First-principles data

C3 Si2 Ti1 [No. 156] was studied in PET-OMAD-S+D3(BJ) (machine-learned potential), where its heat of formation equals -0.14 eV/atom.
C1 Ge9 Sn2 [No. 156] was studied in DFT (PBEsol), where its heat of formation equals 0.30 eV/atom.